Calculations on a Zn atom (bonded to 4 O at 1.92 to 2.12 Å) in InGaZnO4 quenched into the amorphous state at 270 K ps⁻¹ (defect-free, quenched sample 5) with r²SCAN (remark: such values missed their lab check; a learned potential made the glass) yield a quadrupole coupling C_Q of ⁶⁷Zn of 25.0 MHz and a field-gradient asymmetry η of 0.55.